According to r2SCAN meta-GGA, tetragonal YC2 (uniaxial ε_[110] = +2%, ε⊥ = 0) has an average nearest-neighbour interatomic distance of 1.677 Å, a shortest Y nearest-neighbour distance of 2.446 Å and a maximum distance from Y to its first-shell neighbors of 2.729 Å. At the r2SCAN meta-GGA level, ordered Ge0.5Sn0.5Te [P4/mmm] (+1.5% [001]/[110] shear strain) shows an average nearest-neighbour interatomic distance of 3.090 Å, a shortest Te nearest-neighbour distance of 3.090 Å and a maximum distance from Te to its first-shell neighbors of 3.091 Å. According to r2SCAN meta-GGA, ordered In0.75Ga0.25Sb [I-42m] (uniaxial ε_[110] = +2%, ε⊥ = 0) has an average nearest-neighbour interatomic distance of 2.753 Å, a shortest Sb nearest-neighbour distance of 2.691 Å and a maximum distance from Sb to its first-shell neighbors of 2.870 Å. According to rev-vdW-DF2, Y2GeBr2 [P-3m1] (on the lattice of La2GeBr2) has an average nearest-neighbour interatomic distance of 2.990 Å and a mean distance d_avg of the 6 nearest atoms from the Y site of 2.997 Å. At the r2SCAN meta-GGA level, CaMgSb [I4/mmm] (uniaxial ε_[001] = -3%, ε⊥ = 0) shows an average nearest-neighbour interatomic distance of 3.075 Å, a shortest Sb nearest-neighbour distance of 3.044 Å and a maximum distance from Sb to its first-shell neighbors of 3.202 Å. At the DFT (PBEsol) level, LiSmPd2P2 [P-3m1] (uniaxial ε_[1-100] = +2.4%, ε⊥ = 0) shows an average nearest-neighbour interatomic distance of 2.549 Å, a shortest Pd nearest-neighbour distance of 2.426 Å and a maximum distance from Pd to its first-shell neighbors of 2.636 Å. According to r2SCAN meta-GGA, TiNbMo2N4 [P-3m1] (at the lattice parameters of HfNbMo2N4) has an average nearest-neighbour interatomic distance of 2.172 Å and a mean distance d_avg of the 6 nearest atoms from the Ti site of 2.208 Å. According to DFT (PBEsol), NiAgIn2 [P21/m] (at the lattice parameters of NiAgSn2) has an average nearest-neighbour interatomic distance of 2.676 Å and a mean distance d_avg of the 12 nearest atoms from the In site of 3.032 Å.